Calculated properties

Pu2ClF6 [Immm] | r²SCAN+U | formation enthalpy: -3.76 eV per atom
CdPa2O6 [Immm] | r²SCAN | formation enthalpy: -3.33 eV per atom
TbNiSn [Pnma] | r²SCAN | formation enthalpy: -0.71 eV per atom
La3Ni4Ge2Si2 [Immm] | r²SCAN | formation enthalpy: -0.77 eV per atom
Cs2CuBr7 [I4/mmm] | r²SCAN+rVV10 | formation enthalpy: -0.99 eV per atom
MgCu3P2 [C2/m] | r²SCAN | formation enthalpy: -0.24 eV per atom
SrIn2Te2Se2 [Cccm] | r²SCAN+rVV10 | formation enthalpy: -1.02 eV per atom
Rb3Sc(OH)6 [R-3c] | r²SCAN | formation enthalpy: -1.72 eV per atom